First-principles data

PBEsol run on Al2 As1 In2 P3 (11-20) (space group P3m1), 6.1 Å film finished: surface energy = 0.74 J m⁻²
MACE-MPA-0 (machine-learned potential) run on D022 VPt3 (100), 7.7 Å film finished: surface energy = 2.11 J m⁻²
r²SCAN+SOC run on Sc3CAs (space group Cmcm), (100) surface, 3.5 Å film finished: N(E) within ~0.2 eV of EF = 1.039 states/eV per atom
LDA run on Al1 C4 Ti1 V2 (010) (space group C2/m), 5.9 Å film (remark: doubtful: it includes the strain energy of another functional's geometry) finished: surface energy = 3.49 J m⁻²